r²SCAN gives La₂Se₂HF (P6̄m2, #187) an atomic volume of 20.6 Å³ per atom.

PBEsol gives VW₃O₈ (Immm, #71) (uniaxial strain ∥ [001]: -3.6%) an atomic volume of 10.6 Å³ per atom.

PET-OMat-S (machine-learned potential) gives Ge2Si2C (Imm2) (-2.4% biaxial strain in the (100) plane) an atomic volume of 16.8 Å³ per atom.

r²SCAN gives FeBiO₄ (I4₁/a, #88) (at a pressure of 1.5 GPa) an atomic volume of 12.1 Å³ per atom.